Calculated properties

1. antiferrodistortive strontium titanate, substitutional Ru impurity at the Ti site, charge 0, spin 1, about C1 symmetry, nucleus: Ti with 6 O at 1.87 to 2.04 Å, 3.92 Å from the atom with the most spin: HSE06 (remark: not checked against measurements; some of the distortion may be the host's own) ⁴⁷Ti quadrupolar coupling constant 11.1 MHz, η 0.44
2. beta-silicon nitride (P6$_{3}$/m, no. 176), defect pair of a substitutional B impurity at the Si site and a substitutional Ti impurity at the Si site, charge 0, spin 1/2, about Cs symmetry, nucleus: Ti with 4 N at 1.86 to 1.96 Å, part of the defect, 1.96 Å from the atom with the most spin: PBEsol on HSE06 geometries (remark: not checked against measurements) ⁴⁷Ti quadrupolar coupling constant 23.5 MHz
3. rutile titanium dioxide, substitutional Co impurity at the Ti site, charge 0, spin 1/2, about C1 symmetry, nucleus: Ti with 6 O at 1.88 to 2.01 Å, 3.5 Å from the atom with the most spin: HSE06 (remark: not checked against measurements; a lower, rearranged state exists) ⁴⁷Ti quadrupolar coupling constant -22.3 MHz, η 0.05
4. rock-salt magnesium oxide, substitutional Ti impurity at the Mg site, charge 0, spin 1, about C2h symmetry, nucleus: Ti with 6 O at 2.14 to 2.19 Å, part of the defect and with the most spin: PBEsol on HSE06 geometries (remark: not checked against measurements) ⁴⁷Ti quadrupolar coupling constant -37.7 MHz